Calculated properties

[LDA] HgLiRbKF6 (space group F-43m) (remark: doubtful: it includes the strain energy of another functional's geometry): energy of mixing from Rb2LiHgF6 and K2LiHgF6 in the Fm-3m structure = 1.308 meV/atom